crystal  symmetry  system  method  result  expt.
Ga₄TeSe₂S  P3m1  -  PBE+D3(BJ)  lattice constant a 3.818 Å; lattice constant c 16.09 Å  -
AlB2-type ZrB₂  -  C replacing B, 1 out of 16  r²SCAN  lattice constant a 3.145 Å; lattice constant c 3.565 Å; mean distance from the doped site to its 3 nearest neighbours 1.789 Å; change in volume per atom -1.003 %  -
C14 HfCr₂  -  -  r²SCAN  lattice constant a 5.019 Å; lattice constant c 8.056 Å  a = 5.067, c = 8.237 Å (C14)
SnGe  R-3m  -  PBEsol  lattice constant a 4.327 Å; lattice constant c 21.16 Å  -
HfZrSiGe  Pmn21  -  PBEsol  lattice constant a 3.820 Å; lattice constant b 6.938 Å; lattice constant c 5.285 Å; density 8.783 g/cm³; mean distance to the nearest neighbour 2.621 Å; mean distance from Zr to its 7 nearest neighbours 2.785 Å  -
Cu  Fm-3m  -  PBE  lattice constant a 3.633 Å; density 8.799 g/cm³; mean distance to the nearest neighbour 2.569 Å; mean distance from Cu to its 12 nearest neighbours 2.569 Å  a = 3.61 Å (cubic), density = 8.9 g/cm³ (fcc, 298 K)
Mo4S3Se2Te3  Cm  -  PBE+D3(BJ)  lattice constant a 26.51 Å; lattice constant b 3.308 Å; lattice constant c 5.680 Å; β of the conventional cell 98.77 °  -
WO₃  P-42₁m  -  PBEsol  lattice constant a 7.572 Å; lattice constant c 3.878 Å  -
marcasite FeTe2  Pnnm  S substituting for Te, 1 in 16  PBE  lattice constant a 5.219 Å; lattice constant b 6.213 Å; lattice constant c 3.862 Å; mean distance from the doped site to its 3 nearest neighbours 2.410 Å; change in volume per atom -2.139 %  -
InAlPAs  Pmm2  Sn replacing Al, 1 out of 8  r²SCAN  lattice constant a 4.127 Å; lattice constant b 4.112 Å; lattice constant c 5.813 Å; mean distance from the doped site to its 4 nearest neighbours 2.653 Å; change in volume per atom 2.128 %  -
GeSiO₄  C222₁  -  PBEsol  lattice constant a 7.076 Å; lattice constant b 7.080 Å; lattice constant c 7.013 Å; density 3.114 g/cm³; mean distance to the nearest neighbour 1.649 Å; shortest distance between two atoms 1.630 Å  -
RhCuAl₄  I422  -  PBEsol  lattice constant a 5.998 Å; lattice constant c 4.991 Å; density 5.074 g/cm³; mean distance to the nearest neighbour 2.543 Å; shortest distance between two atoms 2.495 Å  -